DFT results

formula, system, functional, remark, energy relative to the same capacitor with a polar film [meV per formula unit]
a shorted capacitor of tetragonal (P42/nmc) ZrO2 (100) between W(110) electrodes, "8 cation planes thick, clamped to the polar phase's lattice, pseudocubic indices, fourfold axis in the plane along the polar phase's long axis, bcc W strained to fit the film, abrupt single-domain model", PBEsol with a finer k-mesh on r2SCAN+rVV10 geometries, not checked against measurements, 45